Calculated properties

Within r2SCAN-L, monoclinic BaAg2TiSSe3 [Cm] is found to have a conduction-band effective mass of 0.76 mₑ.
Pt7Al [Fm-3m] was studied in GFN1-xTB (tight binding), where its incompressibility equals 189 GPa.
chalcopyrite CdGeAs2 [I-42d] was studied in DFT-PBEsol, where its c44 equals 38.25 GPa, its ν (Hill average) equals 0.296, its polycrystalline longitudinal elastic wave velocity vl equals 4.217 km s⁻¹, its isotropic aggregate VS equals 2.271 km s⁻¹ and its elastic Debye temperature θD equals 258.2 K. As measured, it has a C44 of 43.2 GPa (single crystal), a Poisson's ratio of 0.32, a longitudinal speed of sound of 3.78 km/s and a Debye temperature of 253 K (single crystal).
tetragonal CaZnBiSb [I4/mmm] was studied in PET-OMat-S (machine-learned potential) (remark: without LO-TO splitting), where its maximum zone-center phonon frequency (no LO-TO splitting) equals 164 cm⁻¹.
orthorhombic TiNi3Au2 [Cmmm] (keeping the TiPd3Au2 lattice) was studied in HISS, where its calculated E_gap equals 0.00 eV.
tetragonal V8Ru3Pd [P4/mmm] was studied in DFT-PBEsol, where its isotropic aggregate VS equals 3.118 km s⁻¹ and its elastic Debye temperature θD equals 441.9 K.
SrPtCuGe2 [I-4m2] was studied in MACE-MPA-0 (machine-learned potential), where its volume equals 19.7 Å^3/atom.
tetragonal Zn2InSn2 [I4/mmm] was studied in PET-OMAD-S (machine-learned potential) (remark: doubtful: the cell is unstable against strain in DFT), where its c11 equals 45.03 GPa, its c12 equals 62.66 GPa, its c13 equals 38.77 GPa, its c33 equals 60.55 GPa and its c44 equals 18.00 GPa.
hexagonal Cu3GeTe2 [P63/mmc] was studied in r2SCAN+rVV10, where its electronic density of states near the Fermi level (within about 0.4 eV) equals 0.312 states/eV per atom.
Within DFT-PBEsol, monoclinic GaSb2Se [C2/m] (C2/m symmetry prior to optimization) is found to have a shortest Ga nearest-neighbor distance of 2.495 angstrom.
tetragonal Pt4CuAl5 [P4/mmm] was studied in WC, where its calculated E_gap equals 0.00 eV.
rhombohedral ordered AlAs0.5Sb0.5 [R3m] was studied in DFT-PBEsol, where its isotropic aggregate VS equals 2.861 km s⁻¹ and its elastic Debye temperature θD equals 319.8 K.